DFT results

At the r2SCAN level, tantalum nitride [P6̄m2, hexagonal] (WC-type structure, in shear on (11-20) along [0001], other stresses relaxed) shows a bond distance r_Ta–N (bond with the largest elongation, shear strain 0%) of 2.226 Å, a bond distance r_Ta–N (bond with the largest elongation, shear strain 1.4%) of 2.239 Å, a bond distance r_Ta–N (bond with the largest elongation, shear strain 3.5%) of 2.261 Å, a bond distance r_Ta–N (bond with the largest elongation, shear strain 7%) of 2.301 Å, a bond distance r_Ta–N (bond with the largest elongation, shear strain 10.5%) of 2.345 Å and a bond distance r_Ta–N (bond with the largest elongation, shear strain 14%) of 2.393 Å.